crystal & symmetry & system & method & remark & result \\
\hline
HfZr7N8 & P-6m2 & - & MACE-MPA-0 (machine-learned potential) & - & elastic stiffness constant C44 113.0 GPa; polycrystalline Poisson's ratio ν (Hill average) 0.249 \\
CoNi2InSb & P-6m2 & - & SevenNet-0 (machine-learned potential) & - & atomic volume 15.7 Å³ per atom \\
indium tin bromide (InSnBr3) & R-3, rhombohedral & (10-11) slab, slab thickness = 12.8 Å & DFT-r2SCAN & - & VBM depth below vacuum 5.46 eV \\
scandium oxide (ScO) & R-3m, rhombohedral & (11-20) slab, slab thickness = 13.1 Å & rev-vdW-DF2 & - & calculated bandgap 0.00 eV \\
intermetallic ScAu5 & C2/m, monoclinic & - & PET-MAD-S 1.6 (machine-learned potential) & - & Voigt–Reuss–Hill shear modulus 20.91 GPa; VRH-averaged elastic modulus E 59.06 GPa; polycrystalline Poisson's ratio ν (Hill average) 0.412; polycrystalline longitudinal elastic wave velocity vl 2.972 km/s; speed of sound (shear waves, polycrystal) 1.148 km/s; Debye temperature from elastic wave velocities 148.0 K \\
(1 1 0) intermetallic Cr8Ru surface & I4/mmm, tetragonal & slab thickness = 12.1 Å & HSE12 & - & electron work function 4.91 eV \\
intermetallic LiBaBi & P4/nmm, tetragonal & neutral Vac_Bi, relative to the pure elements, supercell of 24 atoms & SevenNet-l3i5 (machine-learned potential) & - & defect formation energy 2.21 eV \\
ruthenium aluminum germanide (Ru4Al5Ge) & Cmmm, orthorhombic & - & PET-OMat-S (machine-learned potential) & - & atomic volume 13.9 Å³ per atom \\
strontium bismuth vanadium oxide (SrBiVO5) & P-1, triclinic & - & DFT-PBEsol & - & formation enthalpy -2.35 eV per atom \\
ordered PtSe1.8Te0.2 & P1, triclinic & Bi_Pt (site 5 of 5), 1 out of 10 & DFT-PBEsol & doubtful: it includes the strain energy of another functional's geometry & energy of substitution 1.39 eV \\
intermetallic Co4Ni & - & (110)-cut slab, around 8 Å thick, {210} surface in the parent cubic setting, substitutional Fe on the outermost Co sites & DFT-PBEsol & - & electron work function 4.14 eV \\
(0 0 1) intermetallic ZrAg4 surface & Immm, orthorhombic & slab thickness = 21.8 Å & DFT-r2SCAN & - & electronic DOS in a window of about ±0.2 eV centered on the Fermi energy 0.438 states/eV per atom \\
calcium vanadium antimonide (CaV3Sb4) & Fmmm, orthorhombic & Ge_Sb (6-fold site), 1 out of 16 & DFT-PBEsol & - & electronic DOS in a window of about ±0.4 eV centered on the Fermi energy 0.710 states/eV per atom \\
InAl5As5Sb & Cm, monoclinic & neutral Vac_As (site 2 of 5), 36-site supercell & DFT-HSE06 & - & calculated energy separation between the highest filled and lowest empty states 0.000 eV \\
Cd2Hg2SeTe3 & Pmm2 & - & r²SCAN+D3(BJ) & - & calculated energy separation between the highest filled and lowest empty states 0.199 eV \\
SiBiTe3 & R-3, rhombohedral & two-dimensional structure, 1L & rVV10 & - & cleaving energy 0.36 J/m² \\